DFT results

Ta2NbMoS8 [Pmm2] by rVV10 => D(E) averaged from about 0.4 eV below to about 0.4 eV above EF 0.584 states/eV per atom
CuFe2S3 [Pnma] by WC (remark: doubtful: the run may have ended in a false, metastable or unconverged electronic or spin state) => D(E) averaged from about 0.4 eV below to about 0.4 eV above EF 0.696 states/eV per atom
Mn2Fe9Pt [P2/m], Cu replacing Mn, 1 in 6 by WC => D(E) averaged from about 0.4 eV below to about 0.4 eV above EF 1.022 states/eV per atom, spin polarisation of the electronic states near the Fermi level 12.79 %, total spin moment ms of the cell 70.39 Bohr magnetons, largest atomic spin magnetic moment 2.525 Bohr magnetons
Mg3GaSn4 [Pmmm], Si replacing Ga, 1 in 4 by HSE06 => D(E) averaged from about 0.4 eV below to about 0.4 eV above EF 0.384 states/eV per atom
Sn3Ge4Si5 [Cm], neutral Sn vacancy (next to 2 Ge and 2 Si), 24-atom cell by HSE06 => D(E) averaged from about 0.4 eV below to about 0.4 eV above EF 0.149 states/eV per atom
Ba5CaMg4 [P4/mmm] by r²SCAN => D(E) averaged from about 0.4 eV below to about 0.4 eV above EF 1.026 states/eV per atom
Mg4RhCu3 [P4/mmm], Au replacing Rh, 1 in 4 by r2SCAN+rVV10 => D(E) averaged from about 0.4 eV below to about 0.4 eV above EF 0.342 states/eV per atom
Ti2Ru3Ni2Al3 [P4mm] by HSEsol => D(E) averaged from about 0.4 eV below to about 0.4 eV above EF 0.221 states/eV per atom
YRuIn3 [Pm-3m], Pt replacing Ru, 1 in 6 by PBEsol => D(E) averaged from about 0.4 eV below to about 0.4 eV above EF 0.438 states/eV per atom
Nb2Co3Cu [R-3m], neutral antisite Co on the Nb sublattice, 24-atom cell by r²SCAN (remark: doubtful: the cells may be in different spin or electronic states, so their differences needn't come from the stated change) => D(E) averaged from about 0.4 eV below to about 0.4 eV above EF 0.907 states/eV per atom, total spin moment ms of the cell 22.92 Bohr magnetons
CaMgZn2Al2 [P-3m1], neutral Zn vacancy, 36-atom cell by r²SCAN => D(E) averaged from about 0.4 eV below to about 0.4 eV above EF 0.363 states/eV per atom
Sc4SbTe3 [Cmmm], neutral Sb vacancy, 32-atom cell by HSE12s => D(E) averaged from about 0.4 eV below to about 0.4 eV above EF 0.479 states/eV per atom
4Hb-TaSe2 by rev-vdW-DF2 => D(E) averaged from about 0.4 eV below to about 0.4 eV above EF 0.549 states/eV per atom
Nb3Te4 [P6_3/m], In replacing Nb, 1 in 18 by r2SCAN+SOC => D(E) averaged from about 0.4 eV below to about 0.4 eV above EF 0.391 states/eV per atom
BaSrSnBiO6 [F-43m] by OFR2 => D(E) averaged from about 0.4 eV below to about 0.4 eV above EF 0.105 states/eV per atom
Hf2TaWSi2 [Pmn2_1] by r²SCAN => D(E) averaged from about 0.4 eV below to about 0.4 eV above EF 0.239 states/eV per atom
ZrRuCoGa [F-43m] by LDA => D(E) averaged from about 0.4 eV below to about 0.4 eV above EF 0.284 states/eV per atom
Hf3Ta3ZrV2 [R3] by PBEsol+SOC => D(E) averaged from about 0.4 eV below to about 0.4 eV above EF 1.303 states/eV per atom, E_mix (ref. HfTaZr and HfTaV, both P3m1) -13.78 meV/atom
SnSi5C2Ge4 [P1], neutral Si vacancy (site 3 of 5), 24-atom cell by GFN1-xTB (tight binding) => D(E) averaged from about 0.4 eV below to about 0.4 eV above EF 0.270 states/eV per atom
HfTiC2 [R3m], N substituting for C (site 8 of 8), 4.17% N by PBEsol => D(E) averaged from about 0.4 eV below to about 0.4 eV above EF 0.158 states/eV per atom
AgInSe2 [R-3m], Hg replacing Ag, 1 in 7 by HSE06 => D(E) averaged from about 0.4 eV below to about 0.4 eV above EF 0.085 states/eV per atom
TaW6Mo [P4/mmm], Hf replacing Ta, 1 in 4 by HISS => D(E) averaged from about 0.4 eV below to about 0.4 eV above EF 0.270 states/eV per atom
Sc5Co2Ag [Fmmm], neutral antisite Ag on the Co sublattice, 32-atom cell by PBEsol => D(E) averaged from about 0.4 eV below to about 0.4 eV above EF 1.047 states/eV per atom
Pt3Ag2 [P-3m1], Fe replacing Pt (next to 3 Ag and 9 Pt), 1 in 21 by r²SCAN => D(E) averaged from about 0.4 eV below to about 0.4 eV above EF 0.651 states/eV per atom, spin polarisation of the electronic states near the Fermi level -7.04 %, total spin moment ms of the cell 5.089 Bohr magnetons, largest atomic spin magnetic moment 3.630 Bohr magnetons
GeNb2SiSb2 [P-4m2], neutral Ge self-interstitial, 24-atom cell by PBEsol => D(E) averaged from about 0.4 eV below to about 0.4 eV above EF 0.409 states/eV per atom
Ti2Sn3Se10 [P-1], Al replacing Sn (site 2 of 2), 1 in 6 by LDA => D(E) averaged from about 0.4 eV below to about 0.4 eV above EF 0.419 states/eV per atom
RhIn5 [Pmma], Sn replacing In (site 1 of 4), 1 in 20 by PBEsol => D(E) averaged from about 0.4 eV below to about 0.4 eV above EF 0.349 states/eV per atom
Y4SiGeS2 [I-4m2] by WC => D(E) averaged from about 0.4 eV below to about 0.4 eV above EF 0.268 states/eV per atom
anti-NiAs-type NbN by r2SCAN+SOC => D(E) averaged from about 0.4 eV below to about 0.4 eV above EF 0.192 states/eV per atom
Hf5CuSb3 [P63/mcm], Bi substituting for Sb, 1 in 12 by PBEsol => D(E) averaged from about 0.4 eV below to about 0.4 eV above EF 0.548 states/eV per atom
TiWSi [Pnma], Mg replacing Ti, 1 in 8 by PBEsol => D(E) averaged from about 0.4 eV below to about 0.4 eV above EF 0.415 states/eV per atom
Ti2WNi [Fm-3m], Zr replacing Ti, 1 in 16 by r²SCAN => D(E) averaged from about 0.4 eV below to about 0.4 eV above EF 0.626 states/eV per atom